* conversion of the ring species cyclo[CCH(O)CH2CH2CCHCH2CH2]* to cyclo[CCH(O)CH2CH2CCHCH2CH]* with release of H* onto Ru(0001): optB88-vdW//rev-vdW-DF2 (remark: not checked against measurements) reaction energy (each species adsorbed separately) -0.25 eV